| Compound | Space group | System | Functional | Remark | Result | experiment |
|---|---|---|---|---|---|---|
| ZnTe | I-4m2, tetragonal | neutral vacancy on the tellurium sublattice (V_Te), (001) biaxial strain ε = +1.5%, 32-atom cell, Zn-rich limit | WC | doubtful: it includes the strain energy of another functional's geometry | defect formation energy 2.40 eV | - |
| SnSi5 | P3m1, trigonal | (11-20) slab, slab thickness 4.0 Å, H-passivated | PW91 | - | conduction band minimum below the vacuum level 3.09 eV | - |
| Sr5Ca3 | I4/mmm, tetragonal | - | SevenNet-l3i5 (machine-learned potential) | - | formation energy 0.01 eV per atom | - |
| LaFeO3 | R-3c | - | WC | - | total magnetic moment per atom 0.57 Bohr magnetons per atom | LaFeO3 (orthorhombic perovskite, Pnma): saturation moment per atom = 0.0088 μB (single crystal, in a saturating field, weak ferromagnetic moment of canted antiferromagnet) |
| rutile MgF2 | P42/mnm | neutral Mg vacancy, 24-atom cell, Mg-rich | r2SCAN+rVV10 | doubtful: it includes the strain energy of another functional's geometry | defect formation energy 14.07 eV | - |
| Au2AgSn | Cmcm, orthorhombic | (110) slab, film thickness 10.2 Å | r2SCAN meta-GGA | doubtful | E_vac − EF 4.68 eV | - |
| Ti5Te4 | I4/m, tetragonal | neutral nitrogen at an interstitial site (N_i), 27-atom host supercell, Te-rich regime | revTPSS | doubtful: it includes the strain energy of another functional's geometry | defect formation energy -3.07 eV | - |
| HfSnO4 | P21/c | - | DFT (PBE) | - | shortest interatomic contact 2.078 Å | - |
| TaMoS3Te | P3m1, trigonal | neutral vacancy on the sulfur sublattice (V_S) (site 3 of 3), supercell of 24 atoms | PBE+D3(BJ) | - | mean outward NN displacement Δr around the defect -0.016 Å; largest atomic shift in the host crystal 0.054 Å | - |
| InSn3 | Fm-3m, cubic | - | DFT (PBEsol) | - | calculated VBM–CBM gap 0.00 eV | - |
| Hf3NiSi4 | Pm, monoclinic | - | r2SCAN meta-GGA | - | theoretical density 9.086 g/cm3; average nearest-neighbor distance 2.465 Å; cell length a 5.071 Å; b 3.733 Å; c-axis length 6.926 Å; average distance d_avg from Hf to the 8 nearest atoms 2.770 Å | - |
| Pb2HfTiO6 | I4mm, tetragonal | - | r2SCAN meta-GGA | - | calculated maximum bandgap in the neighbourhood of the Fermi energy 2.641 eV; calculated ε(lowest unoccupied) − ε(highest occupied) 2.641 eV | - |
| Nb4As3P | Cm | (010) surface, 8.5 Å film | r2SCAN meta-GGA | - | average nearest-neighbor distance 2.521 Å; z_max − z_min of the slab's atomic positions 7.008 Å; shortest interatomic contact 2.404 Å | - |
| LuNi2B2C | I4/mmm | (100) surface, 5.1 Å film | DFT (PBEsol) | - | near-Fermi-level density of states (DOS, window half-width ≈ 0.2 eV) 0.514 states/eV per atom | - |
| MgTe | P6_3mc, hexagonal | (10-10) slab, film thickness 3.9 Å | HSE06@PBE | - | calculated VBM–CBM gap 3.64 eV | bulk MgTe (phase not stated): band gap = 3.6 eV |
| Si2CGe | R3m | Ga substituting for Si (3-fold site), 1 in 14 | DFT-LDA | doubtful: it includes the strain energy of another functional's geometry | substitution energy E_sub -0.98 eV | - |
| Sr4As2O | I4/mmm, tetragonal | - | HSE06@PBE | - | calculated Eg^dir 2.044 eV | - |
| Sr4Ca4SnGe3 | Pm, monoclinic | - | DFT (PBEsol) | - | hole effective mass (harmonic mean over directions) 0.370 m_0; formation energy referenced to the Pnma phases of SrCaSn and SrCaGe 5.320 meV atom⁻¹ | - |
| In2PSb | P3m1, trigonal | (11-20) slab, film thickness 8.9 Å | r2SCAN meta-GGA | - | E_surf 0.39 J m-2 | - |
| GeScInSe4 | I-4m2, tetragonal | - | r2SCAN meta-GGA | - | calculated VBM–CBM gap 0.00 eV | - |
| diamond cubic Si | Fd-3m, cubic | - | HSE06 hybrid DFT | - | calculated VBM–CBM gap 1.30 eV | band gap = 1.1 eV (diamond structure, 0 K) |
| VPtSi | F-43m, cubic | - | SCAN | - | near-Fermi-level density of states (DOS, window half-width ≈ 0.2 eV) 0.544 states/eV per atom; average band velocity magnitude at EF 2.278 10⁵ m/s; near-EF spin polarization 100 %; largest on-site spin moment 1.028 μB | - |
| Zn2GaAl3O8 | R-3m | neutral Ga-on-Zn antisite, 28-atom cell, from the pure elements | SevenNet-l3i5+D3(BJ) (machine-learned potential) | - | defect formation energy 1.21 eV | - |
| Al2InGa2P3As2 | Cm, monoclinic | - | r2SCAN meta-GGA | doubtful | hole effective mass (harmonic mean over directions) 0.255 m_0 | - |